Computed values

Task: estimate the r2SCAN+rVV10 result for MgYAl4 intermetallic in #71.
Answer: density of states within about 0.2 eV of the Fermi level 0.340 states/eV per atom

Task: estimate the DFT (PBEsol) result for Ga4PAs2Sb in I-42m.
Answer: elastic constant C13 48.15 GPa, elastic constant C33 105.4 GPa, elastic constant C44 53.38 GPa, Poisson's ratio (Hill average) 0.243, Vickers hardness (empirical estimate) 6.309 GPa and longitudinal speed of sound in a polycrystal 4.875 km/s